Calculated properties

Calculations on a (110) slab of Mg₃RhCu₂ (space group P4/mmm) (11.1 Å slab) with rev-vdW-DF2 (remark: doubtful: it includes the strain energy of another functional's geometry) yield a surface energy of 1.36 J/m2.

With PBEsol, we obtain for a (110) slab of Nb₅Pd₄Au (space group P4/mmm) (5.9 Å slab) a surface energy of 2.30 J/m2.

Calculations on a (110) slab of YScRhPt (space group P4mm) (4.7 Å slab) with r2SCAN+SOC yield a surface energy of 1.26 J/m2.

With HSE06, we obtain for the (11-20) surface of InAl3As4 (space group P3m1) (4.1 Å film) a surface energy of 0.54 J/m2.

Calculations on a (101) slab of RhCu₄Al₅ (space group P4/m) (10.9 Å slab) with PET-MAD-S 1.6 (machine-learned potential) yield a surface energy of 1.55 J/m2.

Calculations on the (100) surface of Cd4HgSe5 (space group I-4m2) (4.3 Å film) with PBEsol yield a surface energy of 0.26 J/m2.

Calculations on the (001) surface of MoAl2 (space group Cmcm) (5.5 Å film) with PBEsol yield a surface energy of 2.43 J/m2.

Calculations on a (001) slab of NbNi₄P₂ (space group P4₂/mnm) (5.3 Å slab) with HSE06 (remark: doubtful: it includes the strain energy of another functional's geometry) yield a surface energy of 2.15 J/m2.

Calculations on a (010) slab of CoNiSi₂ (space group Pmc2₁) (11.5 Å slab) with PBEsol yield a surface energy of 3.30 J/m2.

With LDA, we obtain for a (100) slab of Co₂Cu₅ (space group Immm) (4.9 Å slab) (remark: doubtful: it includes the strain energy of another functional's geometry) a surface energy of 2.76 J/m2.

With r2SCAN, we obtain for a (010) slab of InAl₂AsSb₂ (space group Imm2) (19.4 Å slab) a surface energy of 0.63 J/m2.

With MACE-MPA-0 (machine-learned potential), we obtain for a (112̄0) slab of Ca₃InO (space group P6₃/mmc) (13.7 Å slab) a surface energy of 0.72 J/m2.

Calculations on the (100) surface of RuIn3 (space group P42/mnm) (17.5 Å film) with r2SCAN+rVV10 (remark: doubtful: it includes the strain energy of another functional's geometry) yield a surface energy of 1.73 J/m2.

With r2SCAN, we obtain for a (010) slab of dicobalt diphosphate (space group P2₁/c) (9.7 Å slab) (remark: not the ground state) a surface energy of 0.68 J/m2.

With PBEsol, we obtain for the (11-20) surface of CdGaSbTe (space group R3m) (8.8 Å film) a surface energy of 0.37 J/m2.

Calculations on the (010) surface of BaCoTaO5 (space group C2/c) (9.5 Å film) with PBEsol yield a surface energy of 1.36 J/m2.

Calculations on a (001) slab of Hf₂TiO₆ (space group P4₂/mnm) (14.0 Å slab) with r2SCAN yield a surface energy of 2.20 J/m2.

With WC, we obtain for a (100) slab of Sc₂In₃GaN₆ (space group C2/m) (9.6 Å slab) (remark: doubtful: it includes the strain energy of another functional's geometry) a surface energy of 1.93 J/m2.

Calculations on the (11-20) surface of MnRh3Ga2 (space group P-3m1) (4.2 Å film) with SevenNet-0 (machine-learned potential) yield a surface energy of 1.58 J/m2.

With vdW-DF2, we obtain for a (101̄1) slab of Pt₃Al₂ (space group P6₃/mmc) (8.8 Å slab) (remark: doubtful: it includes the strain energy of another functional's geometry) a surface energy of 1.13 J/m2.

With HISS, we obtain for a (001) slab of SrGa₂Al (space group Pnma) (11.4 Å slab) (remark: doubtful: it includes the strain energy of another functional's geometry) a surface energy of 0.88 J/m2.

Calculations on a (110) slab of Mn₂CoAl (space group P4mm) (6.0 Å slab) with HSE06 (remark: doubtful: it includes the strain energy of another functional's geometry) yield a surface energy of 1.29 J/m2.

Calculations on the (100) surface of In2SeS (space group P2/m) (18.5 Å film) with HSE06 (remark: doubtful: it includes the strain energy of another functional's geometry) yield a surface energy of 0.75 J/m2.

With PET-MAD-S 1.6 (machine-learned potential), we obtain for a (100) slab of Ge₉C (space group Imm2) (7.7 Å slab) a surface energy of 1.10 J/m2.

With PBEsol, we obtain for a (010) slab of Ag₂HgGeS₃Se (space group Cm) (11.9 Å slab) a surface energy of 0.35 J/m2.

Calculations on the (11-20) surface of Ru4RhNi (space group P3m1) (6.7 Å film) with r2SCAN yield a surface energy of 3.17 J/m2.

With HSE06, we obtain for the (110) surface of MoCo2Al (space group P4/mmm) (3.8 Å film) (remark: doubtful: it includes the strain energy of another functional's geometry) a surface energy of 2.85 J/m2.

Calculations on the (110) surface of RuPtNi2 (space group P4/mmm) (7.4 Å film) with PBEsol yield a surface energy of 2.72 J/m2.

With PBEsol, we obtain for a (001) slab of IrIn₂O₆ (space group Pnnm) (8.7 Å slab) a surface energy of 1.31 J/m2.

With optB88-vdW, we obtain for a (112̄0) slab of RhPd (space group P3m1) (9.5 Å slab) (remark: doubtful: it includes the strain energy of another functional's geometry) a surface energy of 2.18 J/m2.

Calculations on a (100) slab of NbNi₈ (space group I4/mmm) (3.7 Å slab) with MACE-MPA-0 (machine-learned potential) yield a surface energy of 2.21 J/m2.

Calculations on a (001) slab of cesium fluoroborate (space group Pnma) (11.5 Å slab) with HSE06 yield a surface energy of 0.09 J/m2.